Calculations on CdNa2SiSe4(100) surface [I-42m, #121] (film thickness 11.2 Å) with HISS yield a calculated band-gap energy of 3.4 eV. Calculations on a (10-10)-oriented film of Au2MgCa (~9 Å thick, indexed on the ordered crystal's axes, outermost Au replaced by Cu) with vdW-DF-C09 yield a calculated band-gap energy of 0.0 eV. With DFT (r2SCAN), we obtain for a neutral vacancy on the O sublattice (site 1 of 5) in CrPO5 [Cc, #9] (calculated in a cell of 28 atoms) a total spin magnetic moment of the cell of 6 μ_B and a highest spin moment of any atom of 2.272 μ_B. With r²SCAN-L, we obtain for a neutral C interstitial in Nb3Ta2C2N3 [P3m1, #156] (relative to the pure elements, supercell of 40 atoms) (remark: doubtful: it includes the strain energy of another functional's geometry) a defect formation enthalpy ΔHf of 1.0 eV. With SCAN+rVV10, we obtain for a 2D form of zirconium tritelluride [P21/m, #11] (layer number N = 1) (remark: doubtful) a workfunction of 5.0 eV. With PBEsol+D3(BJ), we obtain for Ga4InPAs4(010) surface [Imm2, #44] (film thickness 8.1 Å) an electron affinity of 3.9 eV. With DFT (PBEsol), we obtain for Ni5Ir(010) surface [Cm, #8] (film thickness 5.1 Å) a magnetic moment per atom of 0.8 μ_B/atom. Calculations on AlZr6As2 [P-62m, #189] with LAK (remark: doubtful: it includes the strain energy of another functional's geometry) yield a formation energy of -0.8 eV/atom. Calculations on a neutral Fe vacancy in Fe4AlSi3 [P4/mmm] (32-atom cell, from the pure elements) with hybrid DFT (HSE06) (remark: doubtful: it includes the strain energy of another functional's geometry) yield a defect formation enthalpy ΔHf of 1.4 eV. Calculations on Hf2Pt2InSb [I-42d] with DFT (r2SCAN) (remark: doubtful) yield an effective mass of electrons of 0.75 m0. Calculations on Cd2SeTe(010) surface [Cm, #8] (film thickness 11.1 Å) with DFT (PBEsol) yield a calculated band-gap energy of 1.3 eV. Calculations on a 2D form of molybdenum dichloride dioxide with DFT (r2SCAN) yield an IP of 8.5 eV. Calculations on Sc3LuC3 [Cc, #9] with DFT (PBEsol) yield a polycrystalline shear wave velocity of 3.299 km s⁻¹ and a Debye temperature ΘD from the average sound velocity of 458.4 K. Calculations on ZrHfGe2(010) surface [Pmc21, #26] (film thickness 16.0 Å) with DFT (PBEsol) yield a γ_surf of 2.3 J/m^2. Calculations on Ge4Si [C2/m, #12] with PET-OMat-S (machine-learned potential) yield a cell volume per atom of 23 Å³ per atom. With hybrid DFT (HSE06), we obtain for a vanadium-on-Zn substitution in ZnCdTe2 [P3m1, #156] (substitution level 1/9) (remark: doubtful: it includes the strain energy of another functional's geometry) a substitution energy of 0.3 eV. Calculations on Zn2SSe [Pmc21, #26] with DFT (PBEsol) yield a static k value of 9. Calculations on the (100) surface of Hg4ZnS5 [I-4m2] (4.1 Å film) with DFT (PBEsol) yield a γ_surf of 0.2 J/m^2. Calculations on Rb3O4F(100) surface [I4/mmm, #139] (film thickness 6.1 Å) with r²SCAN+D3(BJ) yield a calculated band-gap energy of 0.0 eV. With hybrid DFT (HSE06), we obtain for a neutral vacancy on the Al sublattice (next to 6 Al and 6 Nb) in AlMoNb2C2 [P3m1, #156] (calculated in a cell of 48 atoms) a DOS near EF (about ±0.4 eV) of 0.333 states/eV per atom. With DFT (r2SCAN), we obtain for a neutral vacancy on the Ca sublattice (10-fold site) in Bi2Ca4O [I4/mmm, #139] (relative to the pure elements, supercell of 35 atoms) a defect formation enthalpy ΔHf of 3.9 eV. Calculations on Ga2PdIrSr [P4/nmm, #129] with TM yield a DOS near EF (about ±0.2 eV) of 0.508 states/eV per atom. With r²SCAN+D3(BJ), we obtain for a neutral vacancy on the C sublattice (3-fold site) in CoC4N2H8O4 [C2/m, #12] (calculated in a cell of 38 atoms) a mean outward displacement of first-shell atoms from the defect site of -1.108 Å and a maximum change in position of a host atom of 1.327 Å. With hybrid DFT (HSE06), we obtain for BiFe2Sb3F16 [Cm, #8] an average distance from Bi to its 8 nearest neighbors of 2.489 Å and an average distance from Sb to its 8 nearest neighbors of 2.482 Å. With hybrid DFT (HSE06), we obtain for the (11-20) surface of Sr2Au2PAs [P-6m2] (11.0 Å film) (remark: doubtful: it includes the strain energy of another functional's geometry) a γ_surf of 0.8 J/m^2. With WC, we obtain for SrAs2S6 [P-31m, #162] a formation energy of -0.3 eV/atom. With r²SCAN+D3(BJ), we obtain for a 2D form of TiZr2Te6 [C2/m, #12] (layer number N = 1) a mean nearest-neighbour distance of 2.837 Å, an out-of-plane distance between the outermost atoms of 3.608 Å, an a of 3.920 Å and a b-axis lattice constant of 20.37 Å. Calculations on neutral antisite Mn on the P sublattice in MoMnP2 [P63/mmc, #194] (relative to the pure elements, supercell of 32 atoms) with hybrid DFT (HSE06) (remark: doubtful: it includes the strain energy of another functional's geometry) yield a defect formation enthalpy ΔHf of 5.1 eV. With SevenNet-0 (machine-learned potential), we obtain for La3BiIn4O12 [Pm] a polycrystalline shear wave velocity of 2.518 km s⁻¹ and a Debye temperature ΘD from the average sound velocity of 345.9 K. With DFT (r2SCAN), we obtain for a P-on-N substitution in InZr2N [P21/m, #11] (substitution level 1/8) an a of 3.301 Å, a b-axis lattice constant of 4.707 Å, a unit-cell parameter c of 9.270 Å, a mean dopant–neighbour distance over the 6 closest atoms of 2.466 Å and a volumetric strain based on volume per atom of 2.790 %. Calculations on Cu2Ru6Ti7Ta [Cm, #8] (two solute atoms near each other) with r²SCAN+SOC yield a DOS near EF (about ±0.4 eV) of 0.516 states/eV per atom. Calculations on PtPdCs4Te4 [C2/m, #12] with hybrid DFT (HSE06) yield a formation energy of -1.0 eV/atom.